First-principles data

According to DFT (LDA), Ta3Pd [Cmmm] (at 8 GPa) has an electronic density of states near the Fermi level (within about 0.2 eV) of 0.820 states/eV per atom and a Fermi velocity averaged over the Fermi surface of 4.578 10⁵ m/s. At the r2SCAN+rVV10 level, Nb1 S2 [R$\bar{3}$m] (+4.5% uniaxial strain along [1-100]) shows an electronic density of states near the Fermi level (within about 0.2 eV) of 0.621 states/eV per atom and a Fermi velocity averaged over the Fermi surface of 4.341 10⁵ m/s. At the HSEsol+SOC level, Ag1 Ga5 In1 [P4/mmm] (-1.2% biaxial strain in the (110) plane) shows an electronic density of states near the Fermi level (within about 0.2 eV) of 0.252 states/eV per atom, an elastic strain energy of 0.104 meV per atom and an average of the two in-plane principal stresses (tension taken as positive) of -0.322 GPa. According to r2SCAN+SOC, Au2 Cu1 Sn4 [R$\bar{3}$m] (on the lattice of Au2AgSn4) has an electronic density of states near the Fermi level (within about 0.2 eV) of 0.396 states/eV per atom. According to DFT-HSE06, Al4GaN4As [I-4m2] (+1.5% uniaxial strain along [001]) has an electronic density of states near the Fermi level (within about 0.2 eV) of 0.079 states/eV per atom. At the DFT (LDA) level, Ni2Cu2Sn3 [Amm2] shows an electronic density of states near the Fermi level (within about 0.2 eV) of 0.456 states/eV per atom. According to DFT-r2SCAN, Ba1 Cu2 Sb2 [P4/nmm] has an electronic density of states near the Fermi level (within about 0.2 eV) of 0.342 states/eV per atom. At the optB88-vdW level, Ag5 Li3 [P4/mmm] (-1% biaxial strain in the (110) plane) shows an electronic density of states near the Fermi level (within about 0.2 eV) of 0.351 states/eV per atom. At the DFT-PBEsol level, Ga4PAsSb2 [Cm] (+4.5% shear strain between [001] and [010]) (remark: doubtful: the k-mesh, or the interpolation on it, may be too coarse) shows an electronic density of states near the Fermi level (within about 0.2 eV) of 0.035 states/eV per atom. According to DFT (LDA), N4 Nb1 Ru1 Ti2 [P$\bar{6}$m2] has an electronic density of states near the Fermi level (within about 0.2 eV) of 0.488 states/eV per atom. According to rSCAN, Cd1 Se2 [Fm$\bar{3}$m] has an electronic density of states near the Fermi level (within about 0.2 eV) of 0.718 states/eV per atom and a Fermi velocity averaged over the Fermi surface of 7.415 10⁵ m/s. At the BEEF-vdW level, VNi2Pb [P21/m] (on the lattice of VNi2Ge) shows an electronic density of states near the Fermi level (within about 0.2 eV) of 0.771 states/eV per atom. At the DFT-PBEsol level, Fe1 O6 Sc2 V1 [R3] (-0.8% biaxial strain in the (0001) plane) (remark: doubtful) shows an electronic density of states near the Fermi level (within about 0.2 eV) of 0.379 states/eV per atom, a spin polarization P close to the Fermi level of -100 %, a largest on-site spin moment of 3.437 μ_B, an elastic strain energy of 1.476 meV per atom and an average of the two in-plane principal stresses (tension taken as positive) of -2.919 GPa. According to DFT (LDA), Hf3 P4 Ta1 [P3m1] (on the lattice of Hf3ZrP4) has an electronic density of states near the Fermi level (within about 0.2 eV) of 0.354 states/eV per atom. At the DFT-r2SCAN level, N2 S1 Ti2 [P$\bar{3}$m1] shows an electronic density of states near the Fermi level (within about 0.2 eV) of 0.034 states/eV per atom, a Hill-averaged shear modulus G$_H$ of 86.76 GPa, an isotropic Young's modulus in the Voigt–Reuss–Hill (VRH) scheme of 224.4 GPa, an elastic stiffness c11 of 296.8 GPa, an elastic stiffness c12 of 144.4 GPa and an elastic stiffness c13 of 112.6 GPa. At the optPBE-vdW level, Cr$_2$GaC MAX phase (-3% biaxial strain in the (0001) plane, other dimensions held) shows an electronic density of states near the Fermi level (within about 0.2 eV) of 0.744 states/eV per atom, an elastic strain energy of 26.85 meV per atom and an average of the two in-plane principal stresses (tension taken as positive) of -13.94 GPa. At the DFT-r2SCAN level, Ru1 Sb1 [Pnma] (+2.4% biaxial strain in the (010) plane) shows an electronic density of states near the Fermi level (within about 0.2 eV) of 0.780 states/eV per atom, an elastic strain energy of 6.666 meV per atom and an average of the two in-plane principal stresses (tension taken as positive) of 2.278 GPa. According to DFT (LDA), As3 Mn1 Ni4 Y2 [P$\bar{4}$m2] (on the lattice of Y2MnNi4P3) has an electronic density of states near the Fermi level (within about 0.2 eV) of 0.609 states/eV per atom, a spin polarization P close to the Fermi level of 8.32 % and a largest on-site spin moment of 2.570 μ_B. At the DFT-r2SCAN level, Ag1 Au1 Co1 In1 [F$\bar{4}$3m] (remark: not the ground state) shows an electronic density of states near the Fermi level (within about 0.2 eV) of 0.362 states/eV per atom, a Fermi velocity averaged over the Fermi surface of 9.676 10⁵ m/s, a spin polarization P close to the Fermi level of -27.98 % and a largest on-site spin moment of 1.924 μ_B. According to TASK, Al1 In4 N4 Sb1 [R3m] has an electronic density of states near the Fermi level (within about 0.2 eV) of 0.119 states/eV per atom. According to MS-PBEl, Ag1 Pt6 Zr1 [P4/mmm] (+1.2% biaxial strain in the (001) plane) has an electronic density of states near the Fermi level (within about 0.2 eV) of 0.860 states/eV per atom, an elastic strain energy of 3.657 meV per atom and an average of the two in-plane principal stresses (tension taken as positive) of 3.079 GPa. At the DFT (LDA) level, Ga2 Ge1 Si1 Y3 [Cm] shows an electronic density of states near the Fermi level (within about 0.2 eV) of 0.554 states/eV per atom. According to DFT-r2SCAN, Pd4Ag3Sn2 [C2/m] has an electronic density of states near the Fermi level (within about 0.2 eV) of 0.277 states/eV per atom. According to DFT-r2SCAN, O1 Ti6 [P$\bar{3}$1m] (-1.2% biaxial strain in the (11-20) plane) has an electronic density of states near the Fermi level (within about 0.2 eV) of 0.675 states/eV per atom, an elastic strain energy of 3.393 meV per atom and an average of the two in-plane principal stresses (tension taken as positive) of -3.093 GPa. According to DFT-HSE06, Fe1 Ir2 Pd1 Ti2 Tl2 [P$\bar{4}$m2] (on the lattice of Ti2FeIr2PdAl2) has an electronic density of states near the Fermi level (within about 0.2 eV) of 0.321 states/eV per atom, a spin polarization P close to the Fermi level of 14.46 % and a largest on-site spin moment of 2.495 μ_B. At the LAK level, Al1 C1 Sc2 Y1 [P4/mmm] shows an electronic density of states near the Fermi level (within about 0.2 eV) of 0.149 states/eV per atom. At the DFT (LDA) level, C5 Nb2 Si2 Zr1 [P3m1] shows an electronic density of states near the Fermi level (within about 0.2 eV) of 0.378 states/eV per atom. According to DFT-r2SCAN, BaPtCdGa2 [I-4m2] (-1.5% uniaxial strain along [110]) has an electronic density of states near the Fermi level (within about 0.2 eV) of 0.617 states/eV per atom, an elastic strain energy of 0.546 meV per atom and an axial stress under uniaxial loading (tensile positive) of -0.594 GPa. At the DFT-r2SCAN level, Ir2 Ni1 Ti1 [I$\bar{4}$m2] shows an electronic density of states near the Fermi level (within about 0.2 eV) of 0.967 states/eV per atom and a Fermi velocity averaged over the Fermi surface of 2.499 10⁵ m/s. According to DFT (LDA), Ca2In6SiGe [Amm2] has an electronic density of states near the Fermi level (within about 0.2 eV) of 0.338 states/eV per atom. According to DFT-HSE06, Ga3Se2 [R-3m] has an electronic density of states near the Fermi level (within about 0.2 eV) of 0.219 states/eV per atom. According to DFT-PBEsol, Cu3 Ti2 [I4/mmm] has an electronic density of states near the Fermi level (within about 0.2 eV) of 0.881 states/eV per atom, a spin polarization P close to the Fermi level of -4.85 % and a largest on-site spin moment of 0.286 μ_B.